Computed values

## Sc$_{2}$HfZrCo$_{4}$In$_{2}$ (space group Amm2, No. 38)
MACE-MPA-0 (machine-learned potential) results
bulk modulus: 101 GPa

## SnCuS$_{2}$ (space group P4mm, No. 99), isolated sheet, 2L
rev-vdW-DF2 results
remark: doubtful
work function: 4.41 eV

## Mg3Si2GeP6 (space group P31m)
TPSS results
calculated band gap: 0.00 eV

## Mn2GaAl (space group Pmmm), (110) surface, 10.9 Å film
PBE results
net magnetic moment: 1.30 μB/atom

## SrCu$_{2}$S$_{2}$ (space group I4/mmm, No. 139)
r2SCAN+D3(BJ)-ATM results
formation energy: -1.13 eV/atom

## Mo2ReS6 (space group Cm, No. 8)
rev-vdW-DF2 results
calculated band gap: 0.00 eV

## WMoO6 (space group Amm2)
LDA results
remark: doubtful: the gap is so narrow that the bands may be crossed or inverted
calculated band gap: 0.07 eV

## SrCo$_{2}$As$_{2}$ (space group I4/mmm, No. 139)
PBEsol results
net magnetic moment: 0.18 μB/atom

## YNbO$_{4}$ (space group P2/c, No. 13), Mo$_\text{Nb}$ defect, substitution level 1/4
r²SCAN results
lattice constant a: 5.103 Å
lattice constant b: 5.431 Å
lattice constant c: 5.308 Å
mean distance from the doped site to its 4 nearest neighbours: 1.893 Å
change in volume per atom: -0.204 %

## CaBi$_{2}$ (space group Cmcm, No. 63), (0 0 1)-oriented surface, slab thickness = 6.8 Å
PBEsol results
surface energy: 0.71 J/m2

## YScInN3 (space group I4mm), Si substituting for N (next to 4 In, 1 Sc and 1 Y), 1 in 15
r2SCAN+D3(BJ) results
net spin moment of the cell: 1 μB
largest spin moment on one atom: 0.274 μB

## Au$_{3}$NbSe$_{4}$ (space group P-43m, No. 215)
PET-OMAD-S (machine-learned potential) results
volume: 27.5 Å³/atom

## BaSi$_{2}$ (space group P6/mmm, No. 191), (11-20)-oriented surface, slab thickness = 16.4 Å
LDA results
density of states within about 0.2 eV of the Fermi level: 0.429 states/eV per atom

## MnNiF$_{4}$ (space group Cmmm, No. 65), v$_\text{F}$ (q = 0) defect (next to 2 Mn and 1 Ni), 24-atom host supercell
WC results
net spin moment of the cell: 13 μB
largest spin moment on one atom: 4.545 μB

## Al2NP (space group R3m), (11-20) surface, 5.2 Å film
PBEsol results
ionization energy: 5.14 eV

## Ta2HfAlC2 (space group P-6m2), Ga substituting for Al (next to 6 Al and 6 Ta), 1 in 6
PBE results
substitution energy: 0.01 eV

## CdZnSeTe (space group R3m, No. 160), (11-20)-oriented surface, slab thickness = 10.5 Å
LDA results
ionization energy: 5.43 eV

## MoSiC$_{2}$ (space group P-4m2, No. 115), P$_\text{Mo}$ defect, substitution level 1/8
PBE results
lattice constant a: 3.136 Å
lattice constant c: 4.728 Å
mean distance from the doped site to its 4 nearest neighbours: 1.832 Å
change in volume per atom: -2.047 %

## ZrB$_{2}$ (space group Cmmm, No. 65)
PBEsol results
density of states within about 0.4 eV of the Fermi level: 0.095 states/eV per atom
Drude plasma energy (mean over directions): 4.395 eV
resistivity times mean free path, ρλ (mean over directions): 23.42 10⁻¹⁶ Ω m²

## KMnS2 (space group C2/c), (001) surface, 4.9 Å film
RPBE+U results
largest spin moment on one atom: 4.112 μB

## In2GaAs2Sb (space group Cm), neutral Sb-on-As antisite, 30-atom cell
PBE results
mean outward shift of the defect site's first shell of neighbours: 0.135 Å
largest shift of a host atom: 0.143 Å

## In$_{2}$PBr (space group Pmn2$_{1}$, No. 31), (1 0 0)-oriented surface, slab thickness = 6.2 Å
PBEsol results
electron affinity: 4.36 eV

## rhombohedral Sb2Se3 (space group R-3m), neutral Sb-on-Se antisite (6-fold site), 35-atom cell, Sb-rich
RPBE results
remark: doubtful: it includes the strain energy of another functional's geometry
formation energy: 1.07 eV

## NiRu (space group R-3m, No. 166), (11-20)-oriented surface, slab thickness = 6.6 Å
PBE results
work function: 4.60 eV

## ordered Sn$_{0.5}$Ge$_{0.5}$Se$_{2}$ (space group I-4, No. 82), v$_\text{Sn}$ (q = 0) defect, in-plane strain: +0.8% biaxial, plane: (001), cell size: 30 atoms, μ$_{i}$ = μ$_{i}$(pure element)
PET-MAD-S 1.6 (machine-learned potential) results
formation energy: 3.31 eV

## PbTe, (010)-oriented film, approximately 8 Å thick, with Se on the outermost Te sites
WC results
calculated smallest direct gap: 0.490 eV

## SrCa5 (space group C2/m), (100) surface, 6.5 Å film
PET-OMat-S (machine-learned potential) results
surface energy: 0.35 J/m2

## ordered W$_{0.25}$Mo$_{0.75}$O$_{3}$ (space group Amm2, No. 38), isolated sheet, 2L
r2SCAN+rVV10 results
remark: doubtful
ionization energy: 8.08 eV

## rock-salt YSb (space group Fm-3m), (001) surface, 9.3 Å film
revPBE results
work function: 3.76 eV

## CrTaN$_{2}$ (space group Cm, No. 8), (0 1 0)-oriented surface, slab thickness = 4.1 Å
LDA results
remark: not the ground state
work function: 3.73 eV

## W$_{2}$B (space group I4/mcm, No. 140), N$_\text{i}$ (q = 0) defect, 24-atom simulation cell, W-rich chemical potentials
vdW-DF-cx results
remark: doubtful: it includes the strain energy of another functional's geometry
formation energy: 1.95 eV

## CSi$_{2}$ (space group Imma, No. 74), (1 1 0)-oriented surface, slab thickness = 3.8 Å
PBE results
remark: doubtful: it includes the strain energy of another functional's geometry
surface energy: 1.16 J/m2